r2SCAN+rVV10 gives the reaction Al(hfac)2* + F* + Hhfac(g) → Al(hfac)3* + HF(g) at a top Al atom (originally bonded to 2 O and 2 F) on amorphous Al2O3 with 7.2 F/nm² (cell area 1.11 nm²) (remark: not checked against measurements; a state may be metastable; crowded by its periodic images; one patch of a glass that a learned potential made; the surface is metastable, as it has a lower form) a reaction energy of the ligand's uptake of 0.78 eV.
RPBE//r2SCAN+rVV10 predicts that the reaction Zn* + CF3COOH(g) → Zn(CF3COO)* + H* (on O) at a top Zn atom (originally bonded to 3 O) on bare wurtzite ZnO(10-10) (1.34 nm² cell) (remark: not checked against measurements) has a reaction energy of the ligand's uptake of -1.63 eV.
RPBE//r2SCAN+rVV10 predicts that the reaction Mg(NH3)* + NH3(g) → Mg(NH3)2* at a top Mg atom (originally bonded to 5 Cl) on (10-14) MgCl2 (cell area 1.56 nm²) (remark: not checked against measurements; a state may be metastable) has a reaction energy of the ligand's uptake of -0.26 eV.
rev-vdW-DF2//r2SCAN+rVV10 gives the reaction Al(NMe2)2* + F* + Ga(NMe2)3(g) → Al(NMe2)3* + GaF(NMe2)2(g) at the added Al atom (originally bonded to 5 F) on α-AlF3(01-12) carrying one AlF3 adspecies (cell area 1.92 nm²) (remark: not checked against measurements) a reaction energy of the ligand's uptake of 0.54 eV.